Calculated properties

Task: estimate the ωB97M-V/C-PCM//B3LYP-D4 result for cleavage of the SiF2-Si back bond (the Si-Si bond) by aqueous HF and H3O⁺ on an edge of a ten-atom Si cluster capped with H, representing a Si(100) face (extra explicit H2O: 3, etchant: 1 mol/L, preassociated, mechanism: associative) (remark: this method missed its lab check).
Answer: ΔG(separated reactants → reactant complex) at 25 °C 45.2 kJ mol⁻¹, Gibbs free energy difference ΔG at 25 °C of transition state 1 (Si-F formation accompanied by H transfer) with respect to the sum of the isolated reactants 65.1 kJ mol⁻¹, free energy of intermediate 1 (adduct) at 25 °C with respect to the separated reactants 71.2 kJ mol⁻¹, Gibbs energy of the 2nd intermediate with respect to the infinitely separated reactants at 25 °C (bond ruptured, new group attached to the centre) 118.7 kJ mol⁻¹, Gibbs free energy of TS3 (2 H transfers) relative to the separated reactants at 25 °C 120.9 kJ mol⁻¹ and free energy of the product complex with respect to the isolated reactants at 25 °C -79.9 kJ mol⁻¹

Task: estimate the B3LYP-D4/C-PCM result for the breaking of the Ge-Si bond in a cluster model of SiGe, Ge(SiH3)2(OH)-SiH3, by HF with H3O⁺ participation in the aqueous phase (3 additional explicit water molecules, 1 M preassociated etchant, direct pathway without adduct formation) (remark: this method missed its lab check; ωB97M-V's barriers for Ge and SiGe are far above those from measured etch rates).
Answer: Gibbs free energy rise ΔG (25 °C, between the two barrier-defining points of ωB97M-V) 164.8 kJ mol⁻¹

Q: What does HSE06 (relaxed in HSE06) give for interstitial H in amorphous In-Mg oxide (In:Mg = 5:1) (remark: a learned potential made the glass; probably too shallow; leaves out levels buried in the valence band)?
A: The scatter (standard deviation) over sites of the occupied Kohn-Sham level of H, q = -1 is 0.19 eV.

Task: estimate the HSE result for Ta(i) in wurtzite beryllium oxide [P63mc, #186] (Δμi = 0 for all elements, relative to the elemental phases) (remark: a lower state may be missing; not converged with the cell's size; a hybrid suits this metal reservoir poorly; not checked against measurements).
Answer: defect formation energy at the valence band maximum (q = -2) 29.96 eV, defect formation energy at the valence band maximum (q = -3) 38.49 eV and defect formation energy at the valence band maximum (q = -5) 56.68 eV

Q: What does optB88-vdW//rev-vdW-DF2 give for the reaction AlH(CH3)2* → Al(CH3)2* + H* on Al-terminated γ-TiAl(110) precovered with 8.8 Cl per nm² (surface cell area 1.37 nm²) (remark: the same calculation in rev-vdW-DF2 missed its lab check on clean surfaces' barriers; the surface itself rearranges; the layer rearranges into a lower form than its reference; it may split as it lands; the layer has a lower arrangement that the search missed; counts from the reactant's rearranged layer; the top may be too high, as its layer is in a higher form than the reactant's; the search may have missed a lower arrangement of the layer; may include a further rebuilding of the surface; the layer is metastable)?
A: The activation energy from the adsorbed reactant is 0.63 eV.

Q: What does r2SCAN on r2SCAN+rVV10 geometries give for a surface Ru atom (bonded to 2 H and 9 Ru, and to N of the adsorbate; 0.1 Å above the adsorbate-free surface's top heavy atom; one of 2 alike) beside intact adsorbed Al(NMe2)3 on Ru(0001) with 1 ML of H in fcc sites (coverage 0.99 × 10¹⁴ cm⁻²) (remark: a bond of the surface opens)?
A: The Bader effective charge of ruthenium in the ground state is 0.23 e and the Ru Bader charge (core-hole state, incl. hole charge) is -0.08 e.

Q: What does RPBE//rev-vdW-DF2 give for the reaction Co(acac)3(g) + 1/3 Si3H8(g) → CoSi(s) + 9/2 C2H4(g) + 6 CO(g) + 17/6 H2(g) (acac: acetylacetonate) (remark: this method missed its lab check, putting depositions too far uphill)?
A: The ΔEel for the reaction is 6.91 eV, the ΔG at 200 °C with each gas at 1 bar is -2.96 eV, the ΔG at 300 °C with each gas at 1 bar is -4.76 eV and the ΔG at 400 °C with each gas at 1 bar is -6.56 eV.

Task: estimate the r²SCAN result for an O atom (bonded to 2 In and 2 Zn; 2.86 Å from the defect) at an O vacancy (charge 0; the missing O was bonded to 2 In, 1 Ga and 1 Zn; nearest metals Ga at 1.6 Å, In at 1.9 Å, Zn at 2.3 Å, In at 2.7 Å and Ga at 3.0 Å) in amorphous oxide with a metal composition of In:Ga:Zn = 1:1:2 (remark: not checked against measurements; a learned potential made the glass; includes a lasting rearrangement of the glass; with the core hole its sign may differ).
Answer: initial-state ΔBE(O 1s) vs. the O mean in the defect-free film -0.15 eV and O 1s binding energy shift in the initial-state approximation, relative to the same atom without the defect 0.04 eV

Task: estimate the LAK on r2SCAN geometries result for an O atom (bonded to 2 Ga and 2 Zn; 3.69 Å from the defect) at an O vacancy holding one H (charge -1; as H on metal; the missing O was bonded to 1 Ga and 2 Zn; nearest metals Zn at 1.4 Å, Ga at 1.6 Å, Zn at 2.3 Å, Zn at 3.2 Å and Zn at 3.3 Å) in non-crystalline Ga-Zn oxide of metal composition Ga:Zn = 1:2 (remark: such values missed their lab check; a learned potential made the glass; metals trap two of the electrons, and in HSE06 such forms are almost never as stable as charge +1).
Answer: C_Q(¹⁷O) 2.12 MHz

Task: estimate the r2SCAN+rVV10 with HSE06 band edges result for Li on Ge's site in Ge4Se3S [P-1] (an ordered alloy, on the 2i site with 1 S + 2 Se neighbours at a mean 2.53 Å, in the growth that favours it most, with chemical potentials relative to the elements of -2.18 eV for Li and 0 eV for Ge) (remark: not checked against measurements).
Answer: defect formation energy at the valence band maximum (q = -1) 1.06 eV and ΔHf (EF = E_VBM + Eg/2) 0.34 eV

Q: What does r2SCAN+rVV10 give for a shorted capacitor of polar (Pca21) HfO2 (001) between Mo(110) electrodes (8 cation planes thick, bcc Mo strained to fit the film, abrupt single-domain model, polarization counted from cubic fluorite, with 1/2 N added for each outermost cation at its top interface, polarized toward the top interface, planes counted from the interface that the polarization points away from) (remark: not checked against measurements)?
A: The mean Bader charge per cation in cation plane 1 is 2.44 e, the mean Bader charge per cation in cation plane 2 is 2.66 e, the mean Bader charge per cation in cation plane 3 is 2.66 e, the mean Bader charge per cation in cation plane 4 is 2.66 e, the mean Bader charge per cation in cation plane 5 is 2.66 e and the mean Bader charge per cation in cation plane 6 is 2.66 e.

Task: estimate the ωB97M-V/C-PCM//B3LYP-D4 result for the aqueous cleavage of the Si-O bond of Si(SiH3)3-OH (a cluster model of silicon) by F⁻ (3 additional explicit H₂O, etchant at 1 mol L⁻¹, associative reaction path) (remark: this method missed its lab check; rough, as its top isn't a saddle).
Answer: log10(k_Eyring/s⁻¹) per bond at 25 °C with 1 mol/L etchant -1.4